{"formula": "SrPd4In6", "sg": "I-42m", "case": "(100) surface, 10.5 Å film", "xc": "DFT-PBEsol", "surface energy σ [J/m2]": 1.23}
{"formula": "MgY₂Sc(110) surface", "sg": "P4mm", "case": "slab thickness = 14.9 Å", "xc": "DFT (r2SCAN)", "surface energy σ [J/m2]": 1.03}